formula & symmetry & system & method & result & lab value \\
\hline
fluorite CaF2 & - & (110) surface plane & DFT (r2SCAN) & surface energy 0.66 J/m2 & CaF2 (Fm-3m): surface energy 0.45 J/m² (experimental) \\
As4S3 & Pnma & - & HSE06+D3 & calculated band gap 2.53 eV & - \\